Relaxed structures from a DFT study of Si on Sb's site in BiSbTe3 (P2/m)

They can include metastable forms and reference structures, such as a clean host or a free molecule. Learned potentials proposed many of the starting structures, and made any amorphous part.

A periodic cell (Bi10Sb9SiTe30, charge -1), relaxed in r2SCAN+rVV10 with forces of up to 0.12 eV/Å left:
50
Lattice="-7.5259 8.6777 0.0044 5.0161 4.3389 10.3884 2.5098 8.6777 -10.3928" pbc="T T T"
Sb 1.258 10.878 -8.403
Bi -2.52 13.051 -8.356
Te 0.104 8.664 -6.718
Te 0.094 13.01 -6.724
Te 3.714 10.856 -6.637
Te -3.83 15.206 -6.632
Te -1.202 6.51 -3.765
Te -1.22 15.174 -3.77
Te -1.047 10.834 -3.655
Te -5.08 13.047 -3.68
Te 2.346 8.833 -3.602
Te 2.346 12.868 -3.596
Sb 1.245 6.542 -1.997
Bi -2.44 8.682 -2.013
Sb -6.284 10.838 -2.01
Si 1.236 10.83 -2.025
Bi -2.454 12.979 -2.026
Bi 4.995 12.974 -2.029
Sb 1.218 15.105 -1.999
Bi -2.531 17.36 -2.033
Te 0.005 4.346 -0.01
Te -3.767 6.511 -0.006
Te 3.764 6.509 -0.005
Te 0.028 8.715 -0.011
Te -3.763 10.848 -0.002
Te 3.72 10.846 -0.023
Te 0.037 12.974 -0.003
Te 3.762 15.18 -0.013
Te 0 17.347 -0.021
Sb -1.201 6.57 1.906
Sb 6.236 10.84 1.918
Sb -1.193 15.141 1.917
Bi 2.501 4.351 2.026
Bi -5.047 8.686 2.03
Bi 2.536 8.683 2.04
Sb -1.227 10.847 1.985
Bi 2.512 13.024 2.033
Te -2.412 8.665 3.67
Te 5.135 8.669 3.663
Te -2.411 13 3.674
Te 1.213 15.188 3.75
Te 1.204 6.506 3.751
Te 1.216 10.849 3.769
Te 3.79 6.497 6.618
Te -3.726 10.834 6.619
Te -0.091 8.66 6.702
Te -0.07 13.036 6.709
Bi 2.512 8.661 8.351
Sb -1.267 10.835 8.385
Te -2.501 13.017 10.365

A periodic cell (Bi10Sb9SiTe30, atomic moments summing to 0.6 μB), relaxed in r2SCAN+rVV10 with forces of up to 0.12 eV/Å left:
50
Lattice="-7.5259 8.6777 0.0044 5.0161 4.3389 10.3884 2.5098 8.6777 -10.3928" pbc="T T T"
Sb 1.263 10.883 -8.415
Bi -2.532 13.044 -8.353
Te 0.101 8.672 -6.729
Te 0.1 13.029 -6.735
Te 3.71 10.851 -6.64
Te -3.844 15.212 -6.628
Te -1.2 6.515 -3.77
Te -1.234 15.179 -3.767
Te -5.072 13.044 -3.687
Te 2.34 8.86 -3.595
Te -1.011 10.845 -3.625
Te 2.331 12.812 -3.563
Si 1.24 10.805 -2.063
Sb 1.234 6.532 -1.999
Bi -2.457 8.669 -2.008
Sb -6.279 10.841 -2.019
Bi -2.465 13 -2.006
Bi 5.026 12.976 -2.029
Sb 1.209 15.112 -2.001
Bi -2.514 17.366 -2.026
Te 0.008 4.359 -0.028
Te -3.755 6.512 -0.009
Te 0.045 8.745 -0.034
Te -3.767 10.844 -0.004
Te 3.694 10.838 -0.035
Te 0.039 12.954 -0.011
Te -3.755 15.188 0.006
Te 3.754 15.186 -0.017
Te 0.007 17.34 -0.038
Sb -1.196 6.571 1.92
Sb 6.244 10.86 1.923
Sb -1.205 15.152 1.934
Bi 2.496 4.349 2.027
Bi -5.038 8.687 2.032
Sb -1.233 10.851 2.001
Bi 2.494 13.028 2.034
Bi 2.525 8.684 2.073
Te -2.417 8.655 3.682
Te 5.136 8.663 3.665
Te -2.415 13.009 3.681
Te 1.195 6.483 3.776
Te 1.213 10.849 3.784
Te 1.227 15.193 3.764
Te 3.787 6.489 6.601
Te -3.712 10.838 6.617
Te -0.091 8.648 6.682
Te -0.06 13.045 6.696
Bi 2.509 8.653 8.332
Sb -1.259 10.83 8.37
Te -2.499 13.005 10.358

A periodic cell (Bi10Sb9SiTe30, charge +1), relaxed in r2SCAN+rVV10:
50
Lattice="-7.5259 8.6777 0.0044 5.0161 4.3389 10.3884 2.5098 8.6777 -10.3928" pbc="T T T"
Sb 1.327 10.843 -8.483
Bi -2.496 13.056 -8.325
Te 0.217 13.129 -6.769
Te 0.113 8.695 -6.719
Te 3.727 10.85 -6.658
Te -3.732 15.194 -6.58
Te -1.241 6.485 -3.79
Te 2.397 8.643 -3.794
Te -1.212 10.8 -3.847
Te -5.08 13.004 -3.704
Te -1.217 15.199 -3.705
Te 2.196 12.544 -3.32
Si 0.986 10.398 -2.588
Sb 1.205 6.443 -2.083
Bi -2.524 8.622 -2.043
Sb -6.311 10.796 -2.005
Bi -2.527 13.022 -1.967
Bi -2.494 17.367 -1.981
Bi 5.041 12.919 -1.928
Sb 1.148 15.146 -1.87
Te 0.28 9.132 -0.42
Te 0.019 4.344 -0.045
Te -3.708 6.523 -0.024
Te -3.764 10.825 -0.009
Te -3.764 15.169 -0.025
Te 3.766 15.173 0.008
Te 0.031 17.316 -0.04
Te 3.842 10.832 0.126
Te -0.014 13.058 0.075
Sb -1.224 15.116 1.896
Bi 2.498 4.324 2.007
Sb -1.171 6.546 2.001
Sb -1.251 10.867 2.014
Sb 6.214 10.859 2.031
Bi 2.507 13.039 2.041
Bi -5.002 8.664 2.067
Bi 2.551 8.701 2.152
Te -2.394 8.653 3.708
Te 5.078 8.714 3.744
Te -2.41 12.968 3.668
Te 1.227 15.226 3.742
Te 1.234 6.447 3.821
Te 1.203 10.854 3.79
Te 3.77 6.437 6.635
Te -3.702 10.829 6.646
Te -0.093 8.627 6.703
Te -0.082 13.012 6.668
Bi 2.496 8.625 8.344
Sb -1.231 10.797 8.328
Te -2.484 12.995 10.379

A periodic cell (Bi20Sb19SiTe60, atomic moments summing to 0.6 μB), relaxed in r2SCAN+rVV10:
100
Lattice="10.0357 4.3389 -10.3972 -2.5098 13.0166 10.3928 12.5419 4.3389 10.384" pbc="T T T"
Te 7.59 4.32 -6.721
Te 11.216 6.496 -6.653
Te 13.868 6.51 -3.753
Te 9.877 4.533 -3.558
Te 6.543 6.509 -3.602
Te 9.869 8.47 -3.543
Bi 5.066 4.34 -1.997
Si 8.762 6.481 -2.048
Sb 16.298 6.5 -2.003
Bi 12.541 8.639 -2.01
Sb 8.748 10.789 -1.964
Te 3.772 2.171 -0.002
Te 7.571 4.417 -0.028
Te 3.771 6.508 0.017
Te 11.209 6.503 -0.028
Te 7.569 8.602 -0.019
Te 15.04 8.675 -0.01
Te 11.289 10.846 0.01
Te 7.538 12.993 -0.009
Te 11.29 15.182 -0.007
Sb 13.766 6.507 1.946
Bi 2.5 4.338 2.035
Bi 10.028 4.343 2.034
Sb 6.296 6.512 1.993
Bi 2.495 8.671 2.047
Bi 10.022 8.672 2.032
Bi 17.545 8.668 2.02
Sb 6.303 10.804 1.954
Sb 21.339 10.842 1.968
Sb 13.81 10.851 1.994
Bi 10.028 13.016 2.036
Bi 17.55 13.016 2.012
Sb 6.281 15.172 1.988
Sb 13.812 15.199 1.978
Bi 10.028 17.355 2.023
Te 5.093 4.328 3.68
Te 16.22 6.498 3.722
Te 5.088 8.663 3.687
Te 12.611 8.665 3.676
Te 8.706 10.844 3.744
Te 16.256 10.836 3.743
Te 5.085 12.989 3.664
Te 12.617 13.016 3.681
Te 20.133 12.997 3.664
Te 8.692 15.192 3.749
Te 16.233 15.182 3.737
Te 12.62 17.367 3.653
Te 1.168 6.479 3.761
Te 8.713 6.506 3.762
Te 3.814 6.489 6.649
Te 11.37 6.518 6.643
Te 3.834 10.842 6.643
Te 11.37 10.858 6.648
Te 11.347 15.205 6.643
Te 18.888 15.177 6.644
Te 7.465 4.345 6.709
Te -0.069 8.643 6.718
Te 7.461 8.688 6.712
Te 15.019 8.696 6.717
Te 15.017 13.015 6.715
Te 7.461 13.058 6.714
Te 3.835 15.197 6.653
Te 14.987 17.356 6.7
Bi 10.054 4.339 8.363
Sb 6.248 6.503 8.401
Sb 13.795 6.508 8.397
Bi 2.513 8.661 8.362
Bi 10.05 8.681 8.363
Sb -1.264 10.828 8.4
Sb 13.798 10.845 8.4
Sb 6.262 10.854 8.397
Bi 2.518 13.01 8.357
Bi 10.044 13.026 8.359
Bi 17.601 13.007 8.39
Sb 6.241 15.227 8.424
Sb 13.78 15.171 8.391
Bi 17.568 17.347 8.353
Bi 10.035 17.374 8.38
Te 8.775 6.505 10.38
Te 5.018 8.678 10.384
Te 12.547 8.675 10.387
Te 8.779 10.851 10.386
Te -2.503 13.007 10.384
Te 5.024 13.031 10.381
Te 12.543 13.017 10.395
Te 8.781 15.193 10.396
Te 16.307 15.168 10.392
Te 12.531 17.355 10.383
Te 16.305 19.515 10.379
Sb 3.803 15.229 12.338
Sb 11.298 10.845 12.377
Bi 7.518 13.021 12.419
Sb 11.299 15.188 12.379
Bi 15.038 17.351 12.418
Te 10.096 13.004 14.074
Te 6.197 15.182 14.135
Te 13.721 15.18 14.142
Te 10.1 17.351 14.073
Te 8.851 15.183 17.033
Te 12.477 17.36 17.092

A periodic cell (Bi20Sb19SiTe60, charge -1), relaxed in r2SCAN+rVV10:
100
Lattice="10.0357 4.3389 -10.3972 -2.5098 13.0166 10.3928 12.5419 4.3389 10.384" pbc="T T T"
Te 7.599 4.337 -6.71
Te 11.223 6.501 -6.642
Te 13.853 6.501 -3.758
Te 6.498 6.502 -3.665
Te 9.894 4.477 -3.603
Te 9.894 8.52 -3.603
Si 8.764 6.501 -2.052
Bi 5.086 4.36 -2.019
Sb 16.289 6.503 -1.999
Bi 12.513 8.644 -2.02
Sb 8.766 10.771 -1.981
Te 3.772 2.174 0.001
Te 7.558 4.386 0.006
Te 3.771 6.505 0.016
Te 11.247 6.504 0
Te 7.555 8.625 0.001
Te 15.049 8.675 -0.011
Te 11.291 10.845 0.004
Te 7.534 13.007 -0.005
Sb 13.758 6.506 1.925
Sb 6.314 10.789 1.93
Bi 2.502 4.332 2.041
Bi 10.03 4.342 2.039
Sb 6.291 6.507 2.005
Bi 2.499 8.668 2.046
Bi 10.03 8.675 2.039
Bi 17.538 8.657 2.031
Sb 21.334 10.831 1.978
Sb 13.815 10.852 2.003
Bi 10.023 13.02 2.045
Bi 17.55 13.013 2.016
Sb 6.285 15.161 1.999
Sb 13.81 15.209 1.992
Bi 10.043 17.356 2.029
Te 5.091 4.337 3.692
Te 16.232 6.508 3.738
Te 5.09 8.681 3.694
Te 12.623 8.678 3.683
Te 5.098 13.009 3.671
Te 12.615 13.021 3.693
Te 20.139 13.01 3.675
Te 12.623 17.367 3.67
Te 1.183 6.496 3.772
Te 8.719 6.513 3.774
Te 8.708 10.849 3.752
Te 16.254 10.851 3.753
Te 8.711 15.199 3.761
Te 16.244 15.187 3.751
Te 3.808 6.483 6.64
Te 11.365 6.506 6.633
Te 3.833 10.846 6.635
Te 11.363 10.846 6.635
Te 3.841 15.194 6.639
Te 11.341 15.197 6.637
Te 18.889 15.16 6.634
Te 7.455 4.329 6.702
Te -0.07 8.638 6.712
Te 7.456 8.676 6.704
Te 15.016 8.685 6.704
Te 7.459 13.041 6.709
Te 15.008 13.003 6.704
Te 14.983 17.344 6.696
Bi 10.054 4.336 8.359
Sb 6.244 6.505 8.395
Sb 13.8 6.51 8.392
Bi 2.518 8.668 8.356
Bi 10.049 8.677 8.363
Sb -1.261 10.827 8.394
Sb 13.8 10.842 8.386
Sb 6.267 10.862 8.392
Bi 2.529 13.022 8.363
Bi 10.047 13.028 8.354
Bi 17.621 12.989 8.37
Sb 13.782 15.175 8.385
Sb 6.257 15.252 8.404
Bi 17.575 17.34 8.358
Bi 10.01 17.385 8.372
Te 8.779 6.504 10.379
Te 5.022 8.68 10.383
Te 12.549 8.676 10.386
Te 1.258 10.845 10.391
Te 8.784 10.848 10.389
Te -2.501 13.015 10.38
Te 5.024 13.022 10.395
Te 12.546 13.013 10.394
Te 8.783 15.189 10.4
Te 16.303 15.172 10.384
Te 12.54 17.348 10.385
Te 16.307 19.518 10.377
Sb 3.813 15.244 12.322
Sb 11.304 10.841 12.386
Bi 7.516 13.019 12.426
Sb 11.306 15.188 12.385
Bi 15.045 17.355 12.425
Te 10.106 13.014 14.084
Te 6.203 15.19 14.148
Te 10.112 17.364 14.077
Te 13.734 15.188 14.153
Te 8.848 15.168 17.023
Te 12.482 17.351 17.09

A periodic cell (Bi20Sb19SiTe60, charge +1), relaxed in r2SCAN+rVV10:
100
Lattice="10.0357 4.3389 -10.3972 -2.5098 13.0166 10.3928 12.5419 4.3389 10.384" pbc="T T T"
Te 7.604 4.378 -6.681
Te 11.221 6.54 -6.645
Te 9.958 4.323 -3.762
Te 6.331 6.474 -3.824
Te 13.875 6.528 -3.701
Te 9.739 8.259 -3.29
Si 8.543 6.105 -2.586
Bi 5.022 4.334 -2.012
Sb 16.313 6.523 -1.977
Bi 12.569 8.626 -1.91
Sb 8.68 10.88 -1.814
Te 7.825 4.889 -0.413
Te 0.013 0.015 0.01
Te 3.793 2.202 0.009
Te 3.776 6.527 0.033
Te 15.05 8.704 0.017
Te 7.539 13.019 0.016
Te 15.056 13.036 0.024
Te 11.347 6.531 0.132
Te 7.512 8.733 0.133
Te 11.294 10.862 0.058
Sb 13.853 15.181 1.947
Sb 13.766 6.544 1.964
Sb 6.331 10.824 1.968
Sb 13.803 10.864 2.033
Sb 21.352 10.892 1.967
Bi 17.568 13.035 2.039
Bi 10.001 17.384 2.009
Bi 2.508 4.363 2.055
Bi 10.065 4.363 2.081
Sb 6.273 6.589 2.074
Bi 2.479 8.688 2.061
Bi 10.037 8.709 2.108
Bi 17.554 8.68 2.081
Bi 10.05 13.029 2.067
Sb 6.251 15.22 2.087
Te 5.093 8.68 3.728
Te 12.637 8.705 3.735
Te 20.165 13.045 3.692
Te 12.644 13.085 3.718
Te 12.646 17.45 3.68
Te 5.082 4.363 3.756
Te 1.166 6.504 3.797
Te 8.722 6.537 3.817
Te 16.279 6.55 3.836
Te 8.716 10.893 3.802
Te 16.246 10.877 3.774
Te 5.089 13.095 3.772
Te 8.736 15.232 3.776
Te 16.25 15.209 3.761
Te 11.374 10.885 6.644
Te 3.823 15.186 6.642
Te 7.462 4.357 6.707
Te 3.791 6.476 6.673
Te 11.367 6.529 6.656
Te 7.46 8.696 6.716
Te 14.99 8.698 6.712
Te 3.83 10.84 6.655
Te 7.454 13.032 6.715
Te 15.028 13.038 6.729
Te 11.357 15.243 6.669
Te 18.892 15.2 6.701
Te 14.992 17.382 6.705
Te -0.091 8.639 6.755
Bi 10.047 4.368 8.383
Sb 6.261 6.52 8.379
Sb 13.787 6.52 8.426
Bi 2.502 8.67 8.378
Bi 10.05 8.704 8.381
Sb -1.248 10.873 8.386
Sb 6.248 10.854 8.431
Sb 13.803 10.878 8.398
Bi 2.524 13.02 8.384
Bi 10.046 13.044 8.374
Sb 6.239 15.184 8.378
Sb 13.795 15.211 8.414
Bi 17.564 17.397 8.372
Bi 17.573 13.073 8.467
Bi 10.086 17.395 8.472
Te 8.776 6.531 10.392
Te 12.556 8.703 10.401
Te 1.266 10.864 10.414
Te 8.786 10.877 10.404
Te 12.556 13.049 10.405
Te 5.037 13.059 10.393
Te 8.779 15.211 10.418
Te 16.31 15.2 10.404
Te 12.556 17.375 10.395
Te 16.31 19.538 10.421
Sb 11.302 10.863 12.4
Bi 7.531 13.03 12.447
Sb 11.302 15.185 12.384
Sb 3.778 15.196 12.49
Bi 15.065 17.425 12.553
Te 10.117 13.037 14.103
Te 10.092 17.381 14.096
Te 6.226 15.201 14.208
Te 13.722 15.207 14.182
Te 8.854 15.206 17.036
Te 12.478 17.37 17.09

A periodic cell (Bi10Sb9SiTe30, charge +1), relaxed in r2SCAN+rVV10:
50
Lattice="-7.5259 8.6777 0.0044 5.0161 4.3389 10.3884 2.5098 8.6777 -10.3928" pbc="T T T"
Te -4.992 17.333 -10.367
Bi -2.479 13.014 -8.36
Sb 1.238 10.862 -8.307
Te 0.075 8.641 -6.688
Te 3.696 10.833 -6.621
Te 0.039 12.926 -6.644
Te -3.818 15.239 -6.549
Te -1.313 10.789 -3.896
Te -1.243 15.19 -3.8
Te -1.189 6.491 -3.745
Te -5.163 13.047 -3.686
Te 2.474 12.995 -3.598
Te 2.054 9.201 -3.268
Bi -2.501 12.908 -2.23
Bi -2.469 8.713 -2.131
Bi 5.202 13.069 -2.051
Sb -6.227 10.851 -2.023
Sb 1.255 15.225 -1.972
Bi -2.533 17.33 -2.027
Sb 1.188 6.539 -1.782
Si 1.927 11.288 -1.777
Te 0.183 12.546 -0.349
Te -0.002 4.338 -0.023
Te -3.792 6.474 0.022
Te -3.76 10.832 -0.002
Te 3.792 10.893 -0.023
Te -3.771 15.155 0.012
Te 3.718 15.186 0.012
Te -0.054 17.291 -0.004
Te -0.088 8.592 0.09
Sb -1.222 6.523 1.939
Bi 2.519 4.315 2.007
Bi 2.474 8.611 2.012
Bi -4.984 8.715 2.018
Sb -1.249 10.797 2.085
Sb 6.422 10.902 2.054
Bi 2.447 13.027 2.084
Sb -1.24 15.209 2.091
Te 1.197 6.473 3.75
Te -2.413 8.648 3.71
Te 5.107 8.607 3.68
Te -2.459 12.947 3.735
Te 1.216 10.807 3.793
Te 1.163 15.167 3.81
Te 3.833 6.528 6.59
Te -0.103 8.667 6.712
Te -3.719 10.826 6.651
Te -0.128 12.981 6.71
Bi 2.517 8.676 8.349
Sb -1.266 10.839 8.435

A periodic cell (Bi10Sb9SiTe30, charge +1), relaxed in r2SCAN+rVV10:
50
Lattice="-7.5259 8.6777 0.0044 5.0161 4.3389 10.3884 2.5098 8.6777 -10.3928" pbc="T T T"
Sb 1.289 10.85 -8.495
Bi -2.525 13.065 -8.289
Te 0.157 8.729 -6.737
Te 3.735 10.879 -6.663
Te 0.135 13.048 -6.681
Te -3.756 15.282 -6.569
Te -1.177 6.506 -3.784
Te 2.513 13.113 -3.83
Te -1.199 15.25 -3.8
Te -1.222 10.776 -3.706
Te -5.03 13.081 -3.724
Te 2.251 9.159 -3.396
Sb 1.321 15.12 -2.231
Bi 4.956 13.039 -2.102
Sb 1.234 6.502 -2.017
Bi -2.668 8.565 -2.039
Sb -6.263 10.883 -2.039
Bi -2.464 13.048 -2.023
Bi -2.456 17.404 -1.951
Si 0.59 10.447 -1.909
Te 0.409 12.587 -0.499
Te 0.059 4.414 -0.069
Te -0.009 8.702 -0.111
Te 0.04 0.069 -0.003
Te -3.751 6.505 0.016
Te -3.692 10.87 -0.019
Te 3.898 10.913 0.049
Te -3.701 15.188 -0.008
Te 3.78 15.238 -0.01
Te 0.047 17.377 0
Sb 6.344 10.872 1.834
Bi 2.505 4.357 2.013
Bi -5.049 8.709 2.026
Bi 2.545 8.712 1.992
Sb -1.221 10.87 1.989
Sb -1.264 6.489 2.096
Bi 2.621 13.028 2.051
Sb -1.232 15.209 2.074
Te 5.169 8.647 3.64
Te 1.286 6.563 3.735
Te -2.369 8.747 3.672
Te 1.298 10.859 3.737
Te -2.401 13.006 3.704
Te 1.258 15.209 3.802
Te 3.87 6.544 6.619
Te -3.727 10.864 6.629
Te -0.127 13.027 6.644
Te -0.058 8.766 6.657
Bi 2.527 8.662 8.35
Sb -1.295 10.815 8.37

A periodic cell (Bi10Sb9SiTe30, charge +1), relaxed in r2SCAN+rVV10:
50
Lattice="-7.5259 8.6777 0.0044 5.0161 4.3389 10.3884 2.5098 8.6777 -10.3928" pbc="T T T"
Sb 1.284 10.882 -8.455
Bi -2.549 13.03 -8.39
Te 0.113 13.059 -6.756
Te 0.102 8.693 -6.729
Te 3.704 10.844 -6.657
Te -3.874 15.218 -6.642
Te -1.194 6.517 -3.78
Te -1.254 15.179 -3.771
Te -5.075 13.043 -3.696
Te -0.948 10.86 -3.558
Te 2.298 8.934 -3.533
Te 2.283 12.745 -3.502
Sb 1.23 6.542 -2.011
Bi -2.487 8.668 -2.021
Sb -6.274 10.854 -2.029
Bi -2.477 13.016 -1.998
Bi 5.026 12.968 -2.044
Sb 1.212 15.12 -2.011
Bi -2.528 17.366 -2.025
Si 1.217 10.815 -1.892
Te 0.096 8.83 -0.092
Te 3.617 10.827 -0.062
Te 0.076 12.864 -0.067
Te 0.007 4.37 -0.041
Te -3.745 6.512 -0.012
Te -3.776 10.843 -0.005
Te -3.745 15.19 0.027
Te 3.744 15.187 -0.02
Te 0.001 17.338 -0.041
Sb 6.276 10.896 1.94
Bi 2.482 4.343 2.023
Sb -1.223 6.542 1.986
Bi -5.025 8.694 2.017
Sb -1.242 10.857 2.022
Sb -1.237 15.191 2.007
Bi 2.498 8.671 2.092
Bi 2.49 13.035 2.053
Te -2.435 8.639 3.704
Te 5.136 8.632 3.673
Te -2.436 13.012 3.695
Te 1.177 6.452 3.807
Te 1.205 10.845 3.797
Te 1.259 15.206 3.787
Te 3.78 6.476 6.592
Te -3.705 10.835 6.619
Te -0.094 8.638 6.67
Te -0.06 13.051 6.68
Bi 2.512 8.646 8.324
Sb -1.251 10.813 8.361
Te -2.509 12.993 10.367

A periodic cell (Bi10Sb9SiTe30, charge +1), relaxed in HSE06:
50
Lattice="-7.5259 8.6777 0.0044 5.0161 4.3389 10.3884 2.5098 8.6777 -10.3928" pbc="T T T"
Sb 1.328 10.834 -8.496
Bi -2.498 13.066 -8.332
Te 0.213 13.129 -6.804
Te 0.117 8.689 -6.741
Te 3.719 10.837 -6.702
Te -3.727 15.19 -6.616
Te -1.234 6.475 -3.75
Te 2.4 8.634 -3.794
Te -1.22 10.787 -3.825
Te -5.093 13.007 -3.679
Te -1.218 15.201 -3.66
Te 2.193 12.522 -3.252
Si 0.983 10.381 -2.598
Sb 1.21 6.449 -2.091
Bi -2.512 8.618 -2.035
Sb -6.314 10.79 -1.999
Bi -2.546 13.025 -1.953
Bi -2.493 17.359 -1.977
Bi 5.049 12.913 -1.909
Sb 1.136 15.151 -1.853
Te 0.301 9.173 -0.446
Te 0.023 4.342 -0.044
Te -3.71 6.521 -0.027
Te -7.507 8.671 -0.003
Te -3.76 10.829 -0.01
Te -3.749 15.16 -0.028
Te 3.768 15.168 0.006
Te 0.031 17.294 -0.047
Te 3.852 10.835 0.127
Te -0.023 13.084 0.087
Sb -1.216 15.106 1.891
Bi 2.495 4.314 1.992
Sb -1.182 6.537 2.02
Sb -1.259 10.872 2.026
Sb 6.183 10.861 2.026
Bi 2.516 13.049 2.034
Bi -5 8.654 2.06
Bi 2.556 8.718 2.141
Te -2.402 12.962 3.641
Te -2.387 8.658 3.684
Te 5.061 8.728 3.717
Te 1.226 15.23 3.706
Te 1.243 6.468 3.762
Te 1.202 10.864 3.758
Te 3.774 6.44 6.677
Te -0.095 8.651 6.726
Te -3.688 10.823 6.692
Te -0.081 13.005 6.699
Sb -1.219 10.795 8.326
Bi 2.489 8.621 8.355

A periodic cell (Bi10Sb9SiTe30, net moment 1 μB), relaxed in HSE06:
50
Lattice="-7.5259 8.6777 0.0044 5.0161 4.3389 10.3884 2.5098 8.6777 -10.3928" pbc="T T T"
Sb 1.26 10.886 -8.42
Bi -2.523 13.042 -8.362
Te 0.105 8.675 -6.766
Te 0.114 13.035 -6.774
Te 3.702 10.855 -6.682
Te -3.847 15.205 -6.682
Te -1.191 6.511 -3.726
Te -5.081 13.042 -3.657
Te -1.222 15.178 -3.721
Te 2.33 8.869 -3.565
Te -0.987 10.841 -3.578
Te 2.306 12.789 -3.521
Si 1.238 10.788 -2.059
Sb 1.232 6.526 -1.993
Bi -2.458 8.666 -1.994
Sb -6.274 10.835 -2.018
Bi -2.466 13 -1.993
Bi 5.023 12.97 -2.012
Sb 1.207 15.106 -1.988
Bi -2.516 17.367 -2.006
Te 0.011 4.363 -0.029
Te -3.752 6.514 -0.011
Te 0.045 8.745 -0.034
Te -3.766 10.845 -0.006
Te 3.694 10.837 -0.029
Te 0.038 12.962 -0.006
Te -3.749 15.184 0.005
Te 3.756 15.187 -0.015
Te 0.011 17.337 -0.037
Sb -1.198 6.583 1.909
Sb 6.234 10.864 1.92
Sb -1.214 15.152 1.928
Bi 2.495 4.351 2.014
Bi -5.034 8.689 2.022
Sb -1.237 10.858 1.996
Bi 2.493 13.034 2.021
Bi 2.532 8.694 2.062
Te -2.408 8.662 3.649
Te 5.137 8.666 3.635
Te -2.41 13.007 3.648
Te 1.193 6.499 3.72
Te 1.204 10.856 3.743
Te 1.212 15.195 3.714
Te 3.793 6.484 6.647
Te -0.095 8.645 6.715
Te -3.702 10.836 6.665
Te -0.067 13.043 6.725
Bi 2.505 8.648 8.343
Sb -1.254 10.825 8.375
Te -2.502 13.002 10.355

A periodic cell (Bi10Sb9SiTe30, charge -1), relaxed in HSE06:
50
Lattice="-7.5259 8.6777 0.0044 5.0161 4.3389 10.3884 2.5098 8.6777 -10.3928" pbc="T T T"
Sb 1.252 10.883 -8.405
Bi -2.513 13.052 -8.359
Te 0.105 8.663 -6.752
Te 0.101 13.007 -6.759
Te 3.705 10.86 -6.675
Te -3.826 15.197 -6.677
Te -1.191 6.512 -3.721
Te -1.21 15.169 -3.724
Te 2.342 8.829 -3.581
Te -1.039 10.831 -3.623
Te 2.338 12.862 -3.565
Te -5.089 13.043 -3.649
Sb 1.251 6.54 -1.996
Bi -2.435 8.684 -2.001
Sb -6.282 10.829 -2.007
Si 1.236 10.821 -2.027
Bi -2.455 12.97 -2.019
Bi 4.988 12.971 -2.013
Sb 1.219 15.096 -1.997
Bi -2.533 17.357 -2.018
Te 0.005 4.349 -0.008
Te -3.765 6.508 -0.004
Te 0.017 8.701 -0.001
Te -3.761 10.847 -0.003
Te 3.734 10.849 -0.013
Te 0.03 12.992 0.005
Te -3.761 15.187 -0.002
Te 3.763 15.182 -0.011
Te 0.002 17.346 -0.016
Sb -1.196 6.584 1.895
Sb 6.229 10.842 1.911
Sb -1.196 15.144 1.905
Bi 2.501 4.355 2.013
Bi -5.05 8.685 2.021
Bi 2.543 8.69 2.032
Sb -1.234 10.853 1.987
Bi 2.51 13.031 2.025
Te -2.403 8.674 3.637
Te 5.135 8.677 3.631
Te -2.407 13.001 3.641
Te 1.208 6.522 3.701
Te 1.207 10.853 3.727
Te 1.191 15.189 3.703
Te 3.798 6.491 6.664
Te -0.093 8.661 6.733
Te -3.72 10.834 6.666
Te -0.079 13.033 6.742
Bi 2.511 8.658 8.36
Sb -1.266 10.829 8.392
Te -2.499 13.013 10.361

A periodic cell (Bi10Sb9SiTe30, charge +1), relaxed in DD-RSH-CAM:
50
Lattice="-7.5259 8.6777 0.0044 5.0161 4.3389 10.3884 2.5098 8.6777 -10.3928" pbc="T T T"
Sb 1.326 10.837 -8.486
Bi -2.494 13.061 -8.32
Te 0.219 13.125 -6.784
Te 0.118 8.69 -6.719
Te 3.723 10.841 -6.672
Te -3.734 15.192 -6.586
Te -1.239 6.48 -3.781
Te 2.398 8.641 -3.812
Te -1.223 10.794 -3.85
Te -5.09 13.008 -3.702
Te -1.22 15.2 -3.689
Te 2.192 12.535 -3.292
Si 0.98 10.388 -2.603
Sb 1.21 6.454 -2.092
Bi -2.515 8.62 -2.045
Sb -6.312 10.794 -2.006
Bi -2.537 13.022 -1.966
Bi -2.497 17.361 -1.986
Bi 5.042 12.915 -1.926
Sb 1.144 15.145 -1.866
Te 0.297 9.158 -0.434
Te 0.02 4.347 -0.045
Te -3.707 6.522 -0.025
Te -7.503 8.662 -0.005
Te -3.761 10.827 -0.007
Te -3.757 15.164 -0.026
Te 3.766 15.171 0.01
Te 0.034 17.303 -0.045
Te 3.842 10.833 0.127
Te -0.018 13.072 0.085
Sb -1.222 15.114 1.898
Bi 2.499 4.319 2.007
Sb -1.174 6.543 2.017
Sb -1.254 10.865 2.025
Sb 6.197 10.859 2.03
Bi 2.513 13.044 2.045
Bi -4.999 8.659 2.071
Bi 2.551 8.709 2.153
Te -2.387 8.653 3.708
Te 5.073 8.711 3.737
Te -2.399 12.964 3.659
Te 1.225 15.231 3.735
Te 1.243 6.459 3.8
Te 1.203 10.86 3.79
Te 3.769 6.439 6.647
Te -0.098 8.641 6.702
Te -3.695 10.823 6.663
Te -0.083 13.011 6.674
Bi 2.489 8.625 8.343
Sb -1.223 10.795 8.326
